Simulation summary

According to r2SCAN+rVV10, the band of the symmetric Si-O stretch of O bonded to two Si (mixed with the symmetric Si-C stretch of CH3 bonded to Si; motion of the slab's own bonds; one mode per cell) at the reacting site after the step O-H* + SiMe3(NMe2) → O-SiMe3* + HNMe2 on Si(100)-(2×1) surface made up of H–Si–Si–OH dimers with all OH groups on one side of the row (cell area 1.2 nm²) (remark: the product may have lower forms) has a harmonic vibrational frequency of 555 cm⁻¹ and a harmonic freq. (deuterated, H → D) of 518 cm⁻¹.